First-principles data

Compound; Symmetry; Method; N(EF) with SOC [per eV per atom]; Binding energy per atom relative to free atoms (SOC included) [eV/atom]
TaZrC; P3m1; r2SCAN; 0.56; 7.54